DFT results

HSE06@PBE run on orthorhombic tin monoselenide [Pnma, orthorhombic] finished: theoretical bandgap energy = 1.07 eV; vs measured: band gap 0.9 eV (Pnma, indirect)
r2SCAN run on LiCuClBr [P3m1, trigonal], (11-20) slab, slab thickness = 7.8 Å finished: electron affinity = 2.62 eV
PBEsol run on bismuth antimonide [R3m, rhombohedral], (11-20) slab, slab thickness = 8.9 Å finished: ionization potential = 4.35 eV
revTPSS run on RhTaO4 [I41md], (110) surface, 4.7 Å film finished: theoretical direct band gap = 1.259 eV
MACE-MPA-0 (machine-learned potential) run on aluminum monoxycarbide [P-6m2, hexagonal], (11-20) slab, slab thickness = 6.9 Å finished: surface energy σ = 1.28 J/m²
r2SCAN run on elpasolite Cs2NaYF6 [Fm-3m], Lu substituting for Y, 1 in 4 finished: unit cell dimension a = 9.000 angstrom, ⟨d⟩ from the doped site to its 6 NNs = 2.147 angstrom, change in average atomic volume = -0.424 %
PBE run on Cd4SeS2Te [Pm, monoclinic] finished: B0 = 46 GPa
MACE-MPA-0 (machine-learned potential) run on HfTiSiGeO8 [I-4m2] finished: B0 = 207 GPa